First-principles data

With PBE+D3, we obtain for Na2Bi2Se3S (space group Imm2) (remark: doubtful: it includes the strain energy of another functional's geometry) a NaBiS2–NaBiSe2 mixing energy (I41/amd endmembers as reference) of 8.148 meV/atom.
With SevenNet-l3i5 (machine-learned potential), we obtain for Na2Bi2SeS3 (space group Imm2) (remark: doubtful: the cell and its end members may not have kept one structure) a NaBiS2–NaBiSe2 mixing energy (I41/amd endmembers as reference) of 8.047 meV/atom.
With WC, we obtain for NaBiSeS (space group I4_1md) (remark: doubtful: it includes the strain energy of another functional's geometry) a NaBiS2–NaBiSe2 mixing energy (I41/amd endmembers as reference) of 9.967 meV/atom.